DFT results

Compound, System, Method, Remark, Energy difference ΔE w.r.t. the monoclinic (m) film [meV per formula unit]
tetragonal (P42/nmc) ZrO2 with Al on 12.5% of the cation sites and compensating vacancies on 3.12% of the O sites, "clamped to the polar phase's (001) plane at 0% biaxial strain, in its own lowest orientation, one quasi-random Zr28Al4O62 cell", LDA, "the same calculation in r2SCAN+rVV10 missed its lab check; the tetragonal cell is distorted, and is tetragonal only on average", -13.5
polar orthorhombic (Pca21) ZrO2 with Ga on 12.5% of the cation sites and compensating vacancies on 3.12% of the O sites, "on a (001) polar-phase template at -2% epitaxial strain, in its own energetically favored orientation, one Zr28Ga4O62 quasirandom configuration", HSE06 on r2SCAN+rVV10 geometries, not checked against measurements, 12.1